When a neutral Hf vacancy in HfZrTiTe6 [P3m1] (36-atom cell) is calculated with r2SCAN+SOC, the density of states within about 0.4 eV of the Fermi energy is 0.452 states/eV per atom.